{"compound": "elementary step Co(CH₂CHCH₂)(CO)₂* → Co(CH₂CHCH₂)(CO)* + CO* on CoSi₂(110) with mixed Co/Si termination", "method": "harmonic transition-state theory on optB88-vdW//rev-vdW-DF2", "remark": "the same calculation in rev-vdW-DF2 missed its lab check on barriers; the saddle is mainly another motion than the bond's breaking", "log10(kf/s⁻¹) at 200 °C": 7.3, "log10(kf/s⁻¹) at 300 °C": 8.2, "log10(kf/s⁻¹) at 400 °C": 8.9, "log10(k_rev/s⁻¹) at 300 °C, per site at unit coverages": 5.4}
{"compound": "amorphous In-Ga-O with In:Ga = 1:5", "system": "O atom (bonded to 1 In and 2 Ga; 3.73 Å from the defect) at interstitial H (charge -1; as a hydroxyl; nearest metals Ga at 2.5 Å, Ga at 2.6 Å, Ga at 2.8 Å, Ga at 3.0 Å and Ga at 3.2 Å)", "method": "LAK on r²SCAN geometries", "remark": "such values missed their lab check; a learned potential made the glass; metals trap two of the electrons, and in HSE06 such forms are almost never as stable as charge +1; includes a lasting rearrangement of the glass", "C_Q(¹⁷O) [MHz]": 4.37}
{"compound": "bare MgO(100)", "system": "ordered monolayer of the carboxylic acid C11H5F17O2 (R-COOH → RCOO* + H*, R = 1H,1H,2H,2H-perfluorodecyl, H* on a surface anion), 2.84 molecules per nm², 1 per cell", "method": "rev-vdW-DF2", "total number of gauche linkages in the tails [per cell]": 0, "average number of bonds to the surface [per molecule]": 2, "mean d(O_mol–Mg_surf) [Å]": 2.09}
{"compound": "cubic Y₂O₃", "system": "Y-site vacancy, 6-fold O-coordinated Y site, mean distance 2.28 Å, total magnetic moment 1 μB for q = -2 and 0 μB for q = -3", "method": "r2SCAN", "remark": "one charge is never the lowest (negative U)", "configuration coordinate displacement ΔQ for the -2/-3 transition [amu^½ Å]": 2.09, "maximum ionic displacement between the -2 and -3 charge states [Å]": 0.12}
{"compound": "zinc-blende GaSb", "space_group": "F-43m, No. 216", "system": "defect pair of a Sb-site vacancy and a H interstitial, charge 0, Cs symmetry, local vibrational mode: the 3rd highest of 3, a bend or wag of H across its bond to Ga", "method": "HSE06 at r²SCAN's lattice", "harmonic mode frequency ω (64-site supercell, Brillouin zone sampled at one point) [cm^-1]": 494}
{"compound": "amorphous In-Ga-O with In:Ga = 1:1", "system": "mean spectrum of 8 random O atoms, undefected host, quenched structure no. 8, broadening width 1 eV, energies corrected to reproduce the experimental peak in ZnO", "method": "r²SCAN with half a core hole", "remark": "such values missed their lab check; a learned potential made the glass", "O K-edge onset energy (σ = 0.25 Mb) [eV]": 532.31, "center of gravity of the O K-edge absorption from 528 to 548 eV [eV]": 538.98, "energy of the 1st of 2 peaks in the oxygen K-edge X-ray absorption spectrum [eV]": 534.8, "photon energy of O K-edge absorption peak 2 of 2 [eV]": 538.1}
{"compound": "clean Rh(111) surface", "system": "band of the bend of CH bonded to two C and Rh (mixed with the in-plane vibration of H bonded to three Rh; the 6th highest in wavenumber of 6 such; 5 modes per cell) at the reacting site before the step C5H5* + H* → CpH (earlier: CpH dissociates at a bond to H), computational cell 1.0 nm² in area", "method": "r²SCAN+rVV10", "remark": "not checked against measurements", "infrared intensity per cell for polarization perpendicular to the surface [km/mol]": 20}
{"compound": "zinc-blende SiC", "system": "Au at the C position, net charge: +2, unpaired electrons: 1, free-carrier scattering omitted", "method": "r²SCAN + T-matrix and Boltzmann transport", "remark": "this method missed its lab check on dopants that give free carriers; the defect's scattering is probably a little low; leaves out scattering by the defect's spin or reorientation; may not be converged in the phonon mesh; rough, as it's largely extrapolated to long waves; rough, as its electronic state depends on the k-points; its structure depends on the supercell's size", "kL (300 K, defect conc. 1e21 cm⁻³) [W/(m K)]": 29.6}
{"compound": "orthorhombic MoN", "space_group": "Pnma, No. 62", "system": "vacancy-assisted Pt migration, Mo-site substitution plus Mo vacancy, b < c < a cell convention", "method": "RPBE on r²SCAN geometries", "remark": "not checked against measurements; the perfect host can distort, which makes this less sure; a structure wasn't relaxed in its final electronic state", "solute–vacancy binding energy (positive = attractive) [eV]": 0.76}
{"compound": "amorphous Ga-Zn oxide (Ga:Zn = 1:1)", "system": "O atom (neighbours Ga at 1.87 Å (which has 4 O), Ga at 1.87 Å (4 O), Zn at 2.04 Å (4 O), Zn at 2.41 Å (4 O); 3.22 Å from the defect) at an O vacancy holding one H (charge -1; as H on metal; the missing O was bonded to 1 Ga and 2 Zn; nearest metals Zn at 1.5 Å, Zn at 2.1 Å, Ga at 2.7 Å, Ga at 2.9 Å and Ga at 3.4 Å)", "method": "HSE06 ΔSCF on r²SCAN geometries", "remark": "not checked against measurements; a learned potential made the glass; metals trap two of the electrons; without the cell's charged background, about 0.2 eV higher per unit of positive charge", "oxygen 1s core-level binding energy minus its mean value in the film without defects [eV]": 0.30}
{"compound": "neutral Si–Ge bond hydrolysis in Si(OH)₂F–GeH₃ (SiGe cluster model) in water", "system": "3 additional explicit water molecules, pure water, associative mechanism", "method": "ωB97M-V/SMD//B3LYP-D4", "remark": "this method missed its lab check; the change with temperature is unreliable; ωB97M-V's barriers for Ge and SiGe are far above those from measured etch rates", "overall free-energy barrier ΔG‡ (80 °C, largest climb from the reactants or any earlier minimum) [kJ/mol]": 80.6, "decadic logarithm of the Eyring–Polanyi rate per bond in s⁻¹ at 80 °C in neat water": 0.9, "overall free-energy barrier ΔG‡ (160 °C, largest climb from the reactants or any earlier minimum) [kJ/mol]": 94.9, "decadic logarithm of the Eyring–Polanyi rate per bond in s⁻¹ at 160 °C in neat water": 1.5}
{"compound": "amorphous In-Zn-O with In:Zn = 1:2", "system": "O atom (bonded to 1 In and 3 Zn at 1.95 to 2.16 Å), defect-free quenched configuration #5", "method": "HSE06 on r²SCAN geometries", "remark": "such values missed their lab check; a learned potential made the glass", "C_Q(¹⁷O) [MHz]": 2.98}
{"compound": "the reaction Ni(dmap)* → Ni* + dmap* on Ni/Si-terminated NiSi(111) precovered with 10.4 O per nm²", "system": "1.16 nm² cell, dmap: 1-dimethylamino-2-propoxide", "method": "harmonic transition-state theory on RPBE//rev-vdW-DF2", "remark": "the surface itself rearranges; the layer rearranges into a lower form than its reference; an adsorbed atom has sunk below the surface; the layer has a lower arrangement that the search missed; the search may have missed a lower arrangement of the layer; may include a further rebuilding of the surface; only an estimate, as no saddle converged; may be too fast, as any rise to the separated fragments isn't counted", "log10(k_rev/s⁻¹) at 300 °C, per site at unit coverages": 6.4}
{"compound": "I transfer from adsorbed SiI₃CH₃ to the Si/Ti-terminated C54-TiSi₂(131) surface (unit cell with a < b < c) to give SiI₂CH₃* and I*", "method": "optB88-vdW//rev-vdW-DF2", "remark": "not checked against measurements; an adsorbate has partly split", "ΔE of reaction with adsorbates at infinite separation [eV]": -1.24}
{"compound": "Ga₂O₃ with an amorphous structure", "system": "O atom (bonded to 3 Ga; 3.63 Å from the defect) at interstitial H (charge +1; as a hydroxyl; nearest metals Ga at 2.4 Å, Ga at 2.4 Å, Ga at 2.6 Å, Ga at 2.7 Å and Ga at 3.4 Å)", "method": "HSE06 on r²SCAN geometries", "remark": "such values missed their lab check; a learned potential made the glass", "C_Q(¹⁷O) [MHz]": 7.27}
{"compound": "cubic NbC", "space_group": "Fm-3m, No. 225", "system": "tensile loading in the [100] direction, uniaxial stress state", "method": "r2SCAN", "remark": "past the first instability in r2SCAN", "stored elastic energy at 7.5% elongation [meV/atom]": 93.7, "stored elastic energy at 10% elongation [meV/atom]": 151.6, "stored elastic energy at 12.5% elongation [meV/atom]": 215.6, "stored elastic energy at 15% elongation [meV/atom]": 282.4, "stored elastic energy at 17.5% elongation [meV/atom]": 349.7, "stored elastic energy at 20% elongation [meV/atom]": 415.9}
{"compound": "cubic KTaO₃", "space_group": "Pm-3m, No. 221", "system": "cubic perovskite-type, shear loading on the (001)[110] system, other σij = 0", "method": "r2SCAN", "strain along the plane normal under 1.4% shear [%]": 0.0, "strain along the plane normal under 3.5% shear [%]": 0.0}
{"compound": "InGaZnO₄ (amorphous, 6.9 surface OH per nm²)", "system": "O atom (in C8H20N2OTa; bonded to H and Ta, and to Ga of the surface) of the adsorbed product of the step O-Ta(NtBu)(NEt2)2* + H2O → O-Ta(NtBu)(NEt2)(OH)* + HNEt2 (earlier: Ta(NtBu)(NEt2)3 binds at O-H and loses NEt2 as HNEt2), at a coverage of 0.86/nm²", "method": "r²SCAN ΔSCF on r²SCAN+rVV10 geometries", "remark": "its lab check passed, but had no case like this; one small patch, and a learned potential made the glass; the surface is metastable, as it has a lower form; the product may have lower forms", "binding energy Eb of the oxygen 1s level with respect to the vacuum level of the surface without adsorbates (calibrated to one measured line) [eV]": 536.89, "O 1s core-level shift with respect to the substrate line [eV]": 2.34, "O 1s core-level shift excluding final-state screening, relative to the same line of the substrate [eV]": 0.94, "final-state term of ΔEB(O 1s) relative to the substrate peak [eV]": 1.40}
{"compound": "sapphire (Al₂O₃)", "system": "Ta at the Al position, μ_tot(q = +2) = 0 μB, μ_tot(q = +1) = 1 μB", "method": "HISS", "remark": "the carrier changes its orbital on the way; from an extrapolated curve; such barriers missed their lab check, and real ones can be far lower", "ΔEb for electron capture, q = +2 (classical, from potential energy curves along the configuration coordinate) [eV]": 2.08}
{"compound": "hydroxylated anatase TiO2(001), with 4.7 terminal OH per nm²", "system": "O atom (in C6H15O3Ti; bonded to C and Ti) of the adsorbed product of the step O-Ti(OiPr)3* + H2O → O-Ti(OH)(OiPr)2* + iPrOH (earlier: Ti(OiPr)4 binds at O-H and loses OiPr as iPrOH), coverage 0.78 per nm²", "method": "HSE06 ΔSCF on r²SCAN+rVV10 geometries", "remark": "not checked against measurements; the real surface's full reconstruction is left out; the product may have lower forms", "oxygen 1s core-level binding-energy shift relative to O bonded to C and Ti in gaseous Ti(OiPr)4 [eV]": 0.29}
{"compound": "H–Ge(100)(2×1) with one Ge–H bond per dimer atom", "system": "band of the rock of CH3 bonded to C (mixed with the rock of CH3 bonded to N; C-C stretch of CH3 bonded to C; the highest in wavenumber of 3 such; 2 modes per cell) at the reacting site after the step Ge-H* + Hf(NEtMe)4 → Ge-Hf(NEtMe)3* + HNEtMe, computational cell 1.3 nm² in area", "method": "PBEsol", "remark": "the product may have lower forms", "intensity-weighted mean harmonic frequency [cm^-1]": 1054}
{"compound": "gaseous Cu(acac)(NMe3)", "system": "name: (acetylacetonato)(trimethylamine)copper", "method": "ωB97X-D3(BJ)", "shortest center-to-ligand Cu-O distance [Å]": 1.898, "largest Cu–O separation between centre and ligand [Å]": 2.136, "r(Cu-N) [Å]": 1.992, "smallest ∠(N–Cu–O) [°]": 99, "maximum N-Cu-O angle [°]": 165, "∠O–Cu–O [°]": 96}
{"compound": "amorphous In-Zn-O with In:Zn = 1:5", "system": "O atom (of a hydroxyl; neighbours Zn at 2.07 Å (which has 4 O), In at 2.15 Å (5 O), In at 2.35 Å (6 O); H at 0.995 Å; 0.99 Å from the defect) at an O vacancy holding two H (charge +2; as one H on metal and a hydroxyl; the missing O was bonded to 2 In and 2 Zn; nearest metals Zn at 1.8 Å, In at 2.4 Å, In at 2.4 Å, Zn at 2.8 Å and Zn at 3.6 Å)", "method": "r²SCAN ΔSCF", "remark": "a learned potential made the glass; without the cell's charged background, about 0.2 eV higher per unit of positive charge", "oxygen 1s core-level binding energy minus its mean value in the film without defects [eV]": 1.94}
{"compound": "Al(CH3CH(CH2)CH3)3 adsorbed on Al-terminated θ-CuAl2(001) precovered with 1.6 hfac per nm²", "system": "1.83 nm² cell, hfac: hexafluoroacetylacetonate", "method": "r²SCAN+rVV10//rev-vdW-DF2", "remark": "the same calculation in rev-vdW-DF2 missed its lab check on clean surfaces; the surface itself rearranges; it may split as it lands", "energy of adsorption (negative = exothermic) [eV]": -0.97}